* SrMgCu2Zn2 [P-3m1]: SevenNet-0 (machine-learned potential) ΔHf -0.2 eV atom⁻¹